First-principles data

In2Ga3BAs6 (space group Pmm2, #25)
functional: PET-OMat-S (machine-learned potential)
bulk elastic modulus: 62 GPa

MgZnY4O8 (space group F-43m, #216)
functional: DFT-HSE06
bulk elastic modulus: 128 GPa